Computed values

At the DFT-HSE06 level, the Ga_As defect in orthorhombic Ag₃AsS₄ (#31) (1 in 4) shows a calculated energy gap between occupied and unoccupied states of 0.000 eV.
At the DFT-HSE06 level, the Kᵢ⁰ defect in trigonal ordered KHgAs₀.₅Sb₀.₅ (#156) (24-atom cell) shows a calculated energy gap between occupied and unoccupied states of 0.000 eV.
At the DFT-PBEsol level, Te substituting for Cu in Cu2O (Pn-3m) (1 in 16) shows a calculated energy gap between occupied and unoccupied states of 0.000 eV.
At the LC-ωPBE level, the Fᵢ⁰ defect in perovskite ScVO₃ (40-atom cell) shows a calculated energy gap between occupied and unoccupied states of 6.315 eV, a net magnetic moment of the simulation cell (spin only) of 15 Bohr magnetons and a maximum atom-resolved spin moment of 1.673 Bohr magnetons.
At the PBE0 level, the Fe_Ga defect (site 2 of 2) in triclinic InGaBAs₃ (#1) (1 in 4) (remark: doubtful: the cell isn't fully relaxed) shows a calculated energy gap between occupied and unoccupied states of 0.000 eV, a net magnetic moment of the simulation cell (spin only) of 3.5 Bohr magnetons and a maximum atom-resolved spin moment of 3.313 Bohr magnetons.
According to DFT-HSE06, the W_Ti defect in cubic ZrTi₂H₄ (#227) (1 in 16) has a calculated energy gap between occupied and unoccupied states of 0.000 eV.
According to DFT-r2SCAN, a neutral Sb vacancy (site 3 of 3) in In5GaSb6 (P1) (36-atom cell) has a calculated energy gap between occupied and unoccupied states of 0.000 eV.
At the vdW-DF-cx level, the Sb_Se defect (site 1 of 3) in orthorhombic Ag₃PSe₄ (#31) (1 in 16) shows a calculated energy gap between occupied and unoccupied states of 0.057 eV.
According to DFT-HSE06, the Cd_In defect (next to 4 Sb) in monoclinic ordered In₀.₅Al₀.₅As₀.₂₅Sb₀.₇₅ (#6) (1 in 8) has a calculated energy gap between occupied and unoccupied states of 0.000 eV.
According to DFT-HSE06, Pt substituting for Pd in a sheet of PdF4 (1 in 4) has a calculated energy gap between occupied and unoccupied states of 0.843 eV.
At the DFT-HSE06 level, chalcopyrite CdSnAs2 (I-42d) shows a calculated energy gap between occupied and unoccupied states of 0.150 eV.
According to DFT-HSE06, a neutral O interstitial in Hf2TiInN (P4/mmm) (30-atom cell) has a calculated energy gap between occupied and unoccupied states of 0.000 eV.